First-principles data

With B3LYP-D4/C-PCM, we obtain for the intermediate in the aqueous cleavage of the Y-O bond of Y(OH)F(H2O)-OY(OH)2(H2O) (a cluster model of Y2O3) by HF with H3O⁺ (3 further explicit waters, etchant at 1 mol/L, its parts already together, a path on which the metal first binds the new group; at this point: with the bond whole and a new group other than water on the metal) a distance between the central Y and the leaving O of 2.259 Å.

Calculations on gaseous YOF⁺ (doublet, cation of: fluorooxoyttrium) with ωB97X-D3(BJ) yield an Y–O separation of 2.009 Å, an Y–F separation of 1.911 Å and a F–Y–O angle of 111 °.

With B3LYP-D4/C-PCM, we obtain for the second transition state in the aqueous cleavage of the Y-O bond of YF2(H2O)-OY(OH)2(H2O) (a cluster model of Y2O3) by H2O2 (keeping its O-O bond) (3 further explicit waters, etchant at 1 mol/L, a path on which the metal first binds the new group; at this point: Y-O forms and Y-O breaks) a distance between the central Y and the leaving O of 3.233 Å, an imaginary frequency magnitude of 101 1/cm, a r(Y–O, forming) of 2.329 Å and an angle between the forming bond and the leaving-group bond of 84 °.

With B3LYP-D4/C-PCM, we obtain for the second intermediate in the aqueous cleavage of the Y-O bond of Y(OH)2(H2O)-OSi(OH)3 (a cluster model of a silicate of Y) by HF with H3O⁺ (3 further explicit waters, etchant at 1 mol/L, its parts already together, a path on which the metal first binds the new group; at this point: with the bond whole and a new group other than water on the metal) a distance between the central Y and the leaving O of 2.417 Å, an internuclear separation R(Y–F) of the new bond of 2.084 Å and an entering group–reaction centre–leaving group bond angle of 167 °.